{"compound": "CuSH", "space_group": "R3m, no. 160", "method": "r²SCAN+rVV10", "hole effective mass in the heaviest direction [m0]": 24.02, "VB1–VB2 splitting at the VBM [eV]": 0.08, "minimum same-k energy spacing from the lowest conduction band to the next near the conduction band minimum [eV]": 4.17, "minimum VB1–VB2 splitting over states near the VBM [eV]": 0.00, "energy separation between the CBM and the opposite-spin conduction band edge [eV]": 0.00, "energy separation between the VBM and the opposite-spin valence band edge [eV]": 0.00}
{"compound": "zircon-type TaBO₄", "system": "temperature: 300, grain: 20", "method": "DFT (r2SCAN)", "Γ_4ph/Γ_total of heat-carrying phonons at room temperature (r2SCAN, BTE) [%]": 2, "phonon mean free path at 50% cumulative lattice thermal conductivity at room temperature (BTE, r2SCAN) [nm]": 187.5}